Simulation summary

r2SCAN predicts that Sc<sub>3</sub>ZrCu<sub>4</sub> (P4/mmm, #123) has an ε<sub>2</sub> at 3 eV excluding the intraband (Drude) term of 8.5 and an ε<sub>2</sub> at 5 eV excluding the intraband (Drude) term of 7.7.